Q: What does rVV10 give for a two-dimensional structure of ordered Hf<sub>0.75</sub>Ti<sub>0.25</sub>SSe (Pm) (2-layer)?
A: The ionization energy is 5.85 eV.

Q: What does optB88-vdW give for a two-dimensional structure of palladium(II) selenite (PdSeO<sub>3</sub>) (C2/m) (3-layer)?
A: The ionization energy is 5.08 eV.

Task: estimate the r2SCAN+D3(BJ)-ATM result for the (001) facet of SrCuInS<sub>3</sub> (strontium copper indium sulfide) (P2<sub>1</sub>/m) (film 8.1 angstroms in thickness).
Answer: ionization energy 4.89 eV

Q: What does r2SCAN+D3(BJ)+SOC give for the (010) facet of SnCsFBr<sub>2</sub> (P2<sub>1</sub>/m) (film 8.7 angstroms in thickness) (remark: doubtful: the cells may differ in a second way, such as a distortion that only some of them made, so their differences needn't come from the stated change)?
A: The ionization energy is 5.81 eV.

Q: What does vdW-DF-cx give for the (11-20) facet of ordered Cd<sub>0.8</sub>Zn<sub>0.2</sub>S<sub>0.8</sub>Te<sub>0.2</sub> (R3m) (film 6.2 angstroms in thickness)?
A: The ionization energy is 5.64 eV.

Task: estimate the r2SCAN+rVV10 result for the (100) facet of SnCdNaKS<sub>4</sub> (I-4) (film 13.9 angstroms in thickness).
Answer: ionization energy 6.31 eV

Q: What does PBEsol+D3(BJ) give for the (110) surface of Ga2SiS (I-42d) (7.8 Å film)?
A: The ionization energy is 5.15 eV.

Task: estimate the SG4 result for the (11-20) facet of Cd<sub>2</sub>MgSTe<sub>2</sub> (P3m1) (film 11.0 angstroms in thickness).
Answer: ionization energy 5.41 eV

Task: estimate the r2SCAN+D3(BJ) result for a two-dimensional structure of Mo<sub>2</sub>WS<sub>5</sub>Te (Cm) (2-layer) (remark: doubtful).
Answer: ionization energy 4.52 eV

Task: estimate the mBEEF result for the (010) facet of Ba<sub>2</sub>BiNbO<sub>6</sub> (barium bismuth niobium oxide) (C2/m) (film 12.0 angstroms in thickness).
Answer: ionization energy 5.46 eV

Q: What does DFT (LDA) give for the (11-20) facet of MgZn<sub>2</sub>N<sub>2</sub> (magnesium zinc nitride) (P-3m1) (film 8.3 angstroms in thickness)?
A: The ionization energy is 5.08 eV.

When ZnO (P63mc) is measured, the ionisation energy is 8 eV (approximate).
Task: estimate the vdW-DF2 result for the (100) facet of zinc monoxide (ZnO) (Pbca) (film 8.2 angstroms in thickness).
Answer: ionization energy 5.95 eV

Task: estimate the DFT-PBEsol result for the (11-20) facet of Sc<sub>2</sub>PBi (R-3m) (film 3.8 angstroms in thickness).
Answer: ionization energy 4.65 eV

Task: estimate the HISS result for the (110) facet of β-cobalt(II) pyroarsenate (C2/m) (film 14.9 angstroms in thickness) (remark: doubtful: the cells may differ in a second way, such as a distortion that only some of them made, so their differences needn't come from the stated change).
Answer: ionization energy 8.73 eV

Task: estimate the DFT-r2SCAN result for a slab model of the (11-20) surface of Rb<sub>3</sub>HCl<sub>2</sub> (approx. thickness: 9 Å, orientation: {110} (parent cubic basis), substitution: K for outermost Rb).
Answer: ionization energy 4.01 eV

Q: What does WC give for the (001) facet of aluminum monophosphide (AlP) (P4<sub>2</sub>/mnm) (film 7.8 angstroms in thickness)?
A: The ionization energy is 5.75 eV.

Task: estimate the HSE12 result for the (001) facet of FeSeS (P2<sub>1</sub>3) (film 11.0 angstroms in thickness).
Answer: ionization energy 6.30 eV

Q: What does GAM give for the (110) facet of Fr<sub>2</sub>Se (francium selenide) (Fm-3m) (film 14.9 angstroms in thickness)?
A: The ionization energy is 2.93 eV.

Task: estimate the HISS result for the (10-10) facet of ZrMoN<sub>2</sub> (zirconium molybdenum nitride) (P31m) (film 10.6 angstroms in thickness).
Answer: ionization energy 3.32 eV

Q: What does DFT (LDA) give for the (001) facet of PbTe<sub>2</sub> (lead telluride) (Pa-3) (film 7.6 angstroms in thickness)?
A: The ionization energy is 4.60 eV.

Task: estimate the DFT (LDA) result for the (010) facet of CaPb<sub>2</sub>Te<sub>3</sub> (calcium lead telluride) (Immm) (film 12.8 angstroms in thickness).
Answer: ionization energy 4.85 eV

Task: estimate the HSEsol result for the (10-10) facet of GaAl<sub>2</sub>P<sub>3</sub> (gallium aluminum phosphide) (P31m) (film 11.6 angstroms in thickness).
Answer: ionization energy 6.15 eV

Task: estimate the DFT-PBEsol result for the (11-20) facet of LaNiSb (lanthanum nickel antimonide) (P6<sub>3</sub>/mmc) (film 8.7 angstroms in thickness).
Answer: ionization energy 3.89 eV

Task: estimate the DFT-r2SCAN result for the (010) facet of HfBa<sub>2</sub>OS<sub>3</sub> (Immm) (film 5.0 angstroms in thickness).
Answer: ionization energy 4.84 eV